Simulation summary

evGW0@r²SCAN predicts that tetragonal Ca₂HfO₄ [I4/mmm] has a calculated minimum direct band gap of 5.781 eV. hybrid DFT (HSE06) gives triclinic BaSi₇P₁₀ [P1] (biaxial ε∥ = -0.8%, (001) plane) a calculated minimum direct band gap of 1.479 eV, a strain energy of 1.215 meV/atom and an avg. in-plane stress (+ = tension) of -1.187 GPa.